First-principles data

| formula | symmetry | system | functional | remark | formation energy relative to that of Cr's most stable site (extreme Ni-rich limit, where a native defect costs no energy) [eV] | formation energy relative to that of Cr's most stable site (extreme Al-rich limit, where a native defect costs no energy) [eV] | formation energy relative to that of Cr's most stable site (chemical potentials midway between their two extremes) [eV] |
|---|---|---|---|---|---|---|---|
| Ni-Al compound NiAl | Pm-3m, #221 | Cr atom occupying an Al lattice site (CrAl) | PBEsol | not checked against measurements | 0.00 | 0.86 | 0.00 |